We ran r2SCAN on ordered Cd0.2Zn0.8O(150) surface (Pna21, No. 33) and found that its specific surface energy is 1.05 J m⁻².

When Rb3AuSe2(11-20) surface (R-3c, No. 167) is calculated with r2SCAN+rVV10, the specific surface energy is 0.27 J m⁻².

When Ta6CN2(11-21) surface (P-31m, No. 162) is calculated with PBEsol, the specific surface energy is 2.88 J m⁻².

When YInTiO5(210) surface (Pnma, No. 62) is calculated with r2SCAN, the specific surface energy is 0.85 J m⁻².